DFT results

* Cd2Pd2Ca [#139]: r²SCAN density 7.35 g/cm³, energy above competing phases 81 meV/atom, cohesive energy 2.96 eV/atom, states at Fermi level 0.33 per eV per atom
* Th2Pd2Se [I4/mmm], wavelength: 633, thickness: 10: r2SCAN+rVV10, for the best-conducting or the mean polarisation energy of the lowest plasmon for the best-conducting or the mean polarisation 12.56 eV
* Mn3GeH [Pm-3m]: r²SCAN density 6.97 g/cm³, energy above competing phases -13 meV/atom, cohesive energy 3.32 eV/atom, states at Fermi level 0.36 per eV per atom
* NbBaO2N [#26]: HSE06 calculated least direct gap 3.00 eV, density 6.38 g/cm³, energy above competing phases -32 meV/atom
* Sn2AcKO6 [#121]: r²SCAN energy of formation -2.35 eV per atom
* HfBeF6 [#148]: r2SCAN, of the electrons alone, at long wavelengths refractive index 1.496, birefringence 0.004
* SbPoI [#156]: HSE06+D3 energy of formation -0.20 eV per atom
* InPd5Se [#123]: phonons alone in PBEsol, at 300 K mean free path of electrons at 300 K 9.6 nm